Crystal	Symmetry	System	Method	Remark	Formation energy [eV]
ZnPo	F-43m	neutral Po vacancy, 32-atom cell, Zn-rich	DFT-PBEsol	doubtful	2.3
Ca3Pd2Au	Cmmm	neutral Au vacancy, 24-atom cell, from the pure elements	DFT-HSE06	doubtful: it includes the strain energy of another functional's geometry	1.3
trigonal MgZn5Se2Te4	P3m1, no. 156	neutral Se interstitial, relative to the pure elements, supercell of 36 atoms	optB88-vdW	doubtful: it includes the strain energy of another functional's geometry	1.3
trigonal Mg3Pd4Al2	P-3m1, no. 164	neutral Mg monovacancy (8-fold site), relative to the pure elements, supercell of 36 atoms	AM05	doubtful: it includes the strain energy of another functional's geometry	2.1
rhombohedral ScZn3AlO6	R3m, no. 160	neutral O monovacancy (site 6 of 6), relative to the pure elements, supercell of 33 atoms	DFT-r2SCAN	-	5.9
YPd7Si2	I4/mmm	neutral O interstitial, 30-atom cell, from the pure elements	r²SCAN+D3(BJ)-ATM	-	0.1
trigonal Zr6RhAs2	P31m, no. 157	neutral Zr monovacancy (14-fold site), relative to the pure elements, supercell of 27 atoms	r²SCAN+D3(BJ)	-	2.5
trigonal Ta2Nb4C3N3	P-3m1, no. 164	neutral Nb monovacancy (site 1 of 2), relative to the pure elements, supercell of 48 atoms	DFT-PBEsol	doubtful	3.0